crystal & symmetry & case & functional & remark & square-wire resistivity at 295 K and 5 nm linewidth [micro-ohm cm] & square-wire resistivity at 295 K and 10 nm linewidth [micro-ohm cm] & square-wire resistivity at 295 K and 20 nm linewidth [micro-ohm cm] \\
\hline
cubic HfRh₃ & Pm-3m & J ⟂ [001] within the (110) surface plane, single crystal, Fuchs-Sondheimer-type diffuse surfaces with p = 0 & r2SCAN + a Boltzmann size-effect model & not checked against measurements; its bulk resistivity comes from a calculation that missed its lab check & 26.9 & 18.9 & 14.9 \\